formula & case & method & remark & initial-state In 1s binding-energy shift (relative to its element's mean in the defect-free film) [eV] & initial-state In 1s binding-energy shift (relative to the same atom without the defect) [eV] \\
\hline
InGaZnO$_{4}$ with an amorphous structure & In atom (bonded to 6 O; 3.82 Å from the defect) at an O vacancy (charge 0; the missing O was bonded to 1 In and 2 Ga; nearest metals Ga at 1.6 Å, Ga at 1.8 Å, In at 2.3 Å, Zn at 2.9 Å and Zn at 3.0 Å) & r²SCAN & not checked against measurements; a learned potential made the glass; with the core hole its sign may differ & -0.11 & 0.47 \\